Computed values

With r²SCAN+rVV10, we obtain for single Sb atom on free-standing ML 1T-HfSe2 with a top-bottom Se vacancy pair at the shortest possible separation (TS for passing through the sheet) (remark: the spin state depends on the k-mesh) a Hirshfeld moment of Sb of 0.00 μB and a net spin moment of 1 μB.

With r²SCAN+rVV10, we obtain for lone antimony atom on a free-standing one-layer 1T-HfS2 membrane with one missing S atom in the top face (TS for passing through the sheet) (remark: the spin state depends on the k-mesh) a Hirshfeld moment of Sb of 0.00 μB and a net spin moment of 1 μB.